compound & space group & case & functional & remark & result \\
\hline
sinoite (Si2ON2) & - & Ru interstitial (Ru_i) & r²SCAN & the spin is unsure; a lower state may be missing & Ru site-projected magnetic moment inside the PAW augmentation sphere, defect charge +2 1.79 μ_B; Ru site-projected magnetic moment inside the PAW augmentation sphere, defect charge +1 0.89 μ_B; Ru site-projected magnetic moment inside the PAW augmentation sphere, defect charge -1 0.93 μ_B; Ru site-projected magnetic moment inside the PAW augmentation sphere, defect charge -3 0.28 μ_B \\
zincite (ZnO) & - & Ru interstitial (Ru_i) & r²SCAN & the spin is unsure; a lower state may be missing; this charge state isn't settled & Ru site-projected magnetic moment inside the PAW augmentation sphere, defect charge +4 1.47 μ_B; Ru site-projected magnetic moment inside the PAW augmentation sphere, defect charge +3 0.79 μ_B; Ru site-projected magnetic moment inside the PAW augmentation sphere, defect charge +1 2.27 μ_B; Ru site-projected magnetic moment inside the PAW augmentation sphere, defect charge 0 1.63 μ_B \\
bixbyite In2O3 & Ia-3 & interstitial Ru & r²SCAN & the spin is unsure; a lower state may be missing & Ru site-projected magnetic moment inside the PAW augmentation sphere, defect charge +3 0.81 μ_B \\
monoclinic ZrO2 & P21/c & interstitial Ru & r²SCAN & the spin is unsure; a lower state may be missing & Ru site-projected magnetic moment inside the PAW augmentation sphere, defect charge +4 1.41 μ_B; Ru site-projected magnetic moment inside the PAW augmentation sphere, defect charge +3 0.79 μ_B; Ru site-projected magnetic moment inside the PAW augmentation sphere, defect charge +1 0.87 μ_B \\
CuAu-ordered GaAlAs2 & P-4m2 & Ru on Ga's site, an ordered alloy & r²SCAN & the spin is unsure & Ru site-projected magnetic moment inside the PAW augmentation sphere, defect charge -2 1.75 μ_B \\